Computed values

We ran rMGGAC on AuSbSe [C2/m] and found that its average DOS within approximately ±0.2 eV of the Fermi level is 0.187 states/eV per atom.
When YNiAl4Si2 [R-3m] is calculated with r²SCAN+rVV10, the E_form is -0.49 eV/atom.
We ran PET-OMAD-S (machine-learned potential) on Ti4VGe3 [I4/mcm] (-1.2% [110] uniaxial strain) and found that its volume is 14.9 A^3/atom.
We ran GGA-PBEsol on Sr2Hg2As3 [C2/m] and found that its E_form is -0.66 eV/atom.